Calculated properties

- Cl diffusion along the coincidence interface of Cu(001) with TiN(001), matched at 13:9 surface cells, rotated by 33.7°, TiN strained by 1.5% and 1.5%: r2SCAN meta-GGA (remark: this method missed its lab check; an idealized interface) activation energy for migration of the Cl–vacancy pair on Cu sites along [110] 0.82 eV, activation energy for migration of the Cl–vacancy pair on Cu sites along [-110] 0.82 eV